DFT results

With r2SCAN+rVV10, we obtain for the etch step (*O)2Si(CH3)2 + HF(g) → (*O)SiF(CH3)2 + *OH (HF breaking the Si-O back bond) on amorphous SiO2 with 4.1 Si-CH3 per nm² (at the Si that starts bonded to O at 1.64, O at 1.65, C at 1.84 and C at 1.85 Å, whose 1.65 Å bond breaks, 1.45 nm² cell) (remark: one patch of a glass that a learned potential made; one site of one small amorphous model; charges from the smooth valence density) a Bader charge of the reacting O atom at the transition state of -1.57 e, a Bader charge of the reacting Si atom at the transition state of 3.01 e, a Bader charge of the reacting F atom at the transition state of -0.81 e and a Bader charge of the reacting H atom at the transition state of 0.70 e.